First-principles data

We ran HSE06 hybrid DFT on a (010)-oriented slab of Mg-In-Sn compound MgIn3Sn2 (~14 Å thick, indexed on the ordered crystal's axes) (remark: doubtful) and found that its mean density of states in a window of roughly ±0.2 eV centred on EF is 0.435 states/eV per atom.
When a (010) film of Zr2O (about 8 Å thick, with Sn for the outermost Zr) is calculated with MS1, the mean density of states in a window of roughly ±0.2 eV centred on EF is 0.450 states/eV per atom.
When a (11-20)-oriented surface of rhodium nickel telluride (RhNi2Te6) (P-31m, no. 162) (d_slab = 10.1 Å) is calculated with r2SCAN meta-GGA, the mean density of states in a window of roughly ±0.2 eV centred on EF is 0.527 states/eV per atom.
When a (10-11)-oriented surface of silver tin selenide (Ag4Sn2Se5) (R-3m, no. 166) (d_slab = 7.2 Å) is calculated with HSE06 hybrid DFT, the mean density of states in a window of roughly ±0.2 eV centred on EF is 0.417 states/eV per atom.
When a (001)-oriented surface of Ag-Al compound Ag2Al (C2/c, no. 15) (d_slab = 4.6 Å) is calculated with HSE06 hybrid DFT (remark: doubtful), the mean density of states in a window of roughly ±0.2 eV centred on EF is 0.325 states/eV per atom.
When a (101)-oriented surface of Y-Cu-Zn compound YCu4Zn2 (I4/mmm, no. 139) (d_slab = 7.8 Å) is calculated with DFT (PBEsol), the mean density of states in a window of roughly ±0.2 eV centred on EF is 0.554 states/eV per atom.
We ran DFT (PBEsol) on a (110)-oriented surface of Sc-Ir-Sn compound Sc3Ir2Sn (P4/mmm, no. 123) (d_slab = 8.8 Å) and found that its mean density of states in a window of roughly ±0.2 eV centred on EF is 0.630 states/eV per atom.
When a (100)-oriented surface of vanadium palladium nickel germanide (VPd2NiGe2) (P21/m, no. 11) (d_slab = 6.2 Å) is calculated with HSE06 hybrid DFT, the mean density of states in a window of roughly ±0.2 eV centred on EF is 0.486 states/eV per atom.
We ran HISS on a (110)-oriented surface of Co-Pt-Cu compound Co2Pt2Cu (Imm2, no. 44) (d_slab = 4.3 Å) (remark: doubtful: the run may have ended in a false, metastable or unconverged electronic or spin state) and found that its mean density of states in a window of roughly ±0.2 eV centred on EF is 0.209 states/eV per atom, its spin polarisation in the vicinity of the Fermi level is 45.49 % and its highest spin magnetic moment among all atomic sites is 2.366 μB.
When the Ti-Cu compound Ti3Cu2 (I4/mmm, no. 139) is calculated with DFT-LDA, the mean density of states in a window of roughly ±0.2 eV centred on EF is 1.091 states/eV per atom.
We ran r2SCAN meta-GGA on a (100)-oriented surface of Ni-Ag-Zn compound NiAgZn4 (C2/m, no. 12) (d_slab = 8.6 Å) (remark: doubtful) and found that its mean density of states in a window of roughly ±0.2 eV centred on EF is 0.338 states/eV per atom.
When the (100) surface of Rh3Pt (I4/mmm) (7.6 Å film) is calculated with DFT (PBEsol), the mean density of states in a window of roughly ±0.2 eV centred on EF is 1.708 states/eV per atom.
When a (100)-oriented surface of titanium cobalt germanide (TiCoGe2) (P4/nmm, no. 129) (d_slab = 9.2 Å) is calculated with DFT-LDA, the mean density of states in a window of roughly ±0.2 eV centred on EF is 0.636 states/eV per atom.
We ran r2SCAN+SOC on a (010)-oriented surface of palladium gallium telluride (Pd8GaTe2) (P-1, no. 2) (d_slab = 12.0 Å) and found that its mean density of states in a window of roughly ±0.2 eV centred on EF is 0.498 states/eV per atom.
We ran DFT (PBEsol) on a (110)-oriented surface of Mg-Sc-Al compound MgSc4Al5 (P4/mmm, no. 123) (d_slab = 4.5 Å) and found that its mean density of states in a window of roughly ±0.2 eV centred on EF is 1.012 states/eV per atom.
When Ti4SnC2P (P-6m2, no. 187) is calculated with r2SCAN+D3(BJ)-ATM, the mean density of states in a window of roughly ±0.2 eV centred on EF is 0.320 states/eV per atom.
We ran N12 on the (110) surface of Y3AgCu2 (P4/mmm) (7.4 Å film) and found that its mean density of states in a window of roughly ±0.2 eV centred on EF is 0.938 states/eV per atom.
When the (100) surface of FeIr2 (C2/m) (9.3 Å film) is calculated with DFT (PBEsol) (remark: not the ground state), the mean density of states in a window of roughly ±0.2 eV centred on EF is 1.276 states/eV per atom, the spin polarisation in the vicinity of the Fermi level is 1.13 % and the highest spin magnetic moment among all atomic sites is 2.277 μB.
We ran DFT (PBEsol) on a (10-10)-oriented slab of Co-Sn compound CoSn (thickness ~10 Å, Si replacing the outermost Sn atoms) and found that its mean density of states in a window of roughly ±0.2 eV centred on EF is 0.927 states/eV per atom, its spin polarisation in the vicinity of the Fermi level is -32.05 % and its highest spin magnetic moment among all atomic sites is 0.433 μB.
We ran vdW-DF2 on a (110)-oriented surface of Mg-Sc-Al compound Mg3Sc4Al (P4/mmm, no. 123) (d_slab = 4.9 Å) (remark: doubtful) and found that its mean density of states in a window of roughly ±0.2 eV centred on EF is 1.493 states/eV per atom.
When the (110) surface of TaCo5Al4 (P4/mmm) (7.9 Å film) is calculated with BLYP, the mean density of states in a window of roughly ±0.2 eV centred on EF is 0.814 states/eV per atom.
When the Pd-Au-Sn compound Pd4Au3Sn (I4/mmm, no. 139) is calculated with r2SCAN+D3(BJ), the mean density of states in a window of roughly ±0.2 eV centred on EF is 0.356 states/eV per atom.
We ran HISS on a (100)-oriented surface of Pt-Au compound Pt4Au (I4/m, no. 87) (d_slab = 9.4 Å) and found that its mean density of states in a window of roughly ±0.2 eV centred on EF is 0.923 states/eV per atom.
We ran HSE06 hybrid DFT on Ag5Se (P-62m) and found that its mean density of states in a window of roughly ±0.2 eV centred on EF is 0.153 states/eV per atom.